Relaxed structures from a DFT study of the gas-phase protolysis Zr(NH2)2Cl2 + NH3 → Zr(NH2)3Cl + HCl

They can include metastable forms and fragments. Learned potentials proposed many of the starting structures.

The reactants' complex (2 Cl, 7 H, 3 N and 1 Zr atoms, singlet), relaxed in ωB97X-D3(BJ):
13
pbc="F F F"
Zr 0.508 0.214 -0.084
Cl 0.538 0.13 -2.485
Cl 0.285 2.24 1.185
N -0.331 -1.413 0.793
H -1.312 -1.647 0.865
H 0.216 -2.134 1.243
N 2.464 -0.174 0.271
H 3.089 -0.663 -0.358
H 2.997 0.167 1.062
N -1.859 0.743 -0.559
H -2.41 0.873 0.284
H -1.881 1.62 -1.071
H -2.305 0.043 -1.144
